Computed values

HSE06 gives vacancy on a fourfold site neighboring Sr in HfO2 for Δμ(O) = −3 eV a depth of the first electron of 1.85 eV, a relaxation energy of the first electron of 1.20 eV and a correlation energy U of 0.584 eV.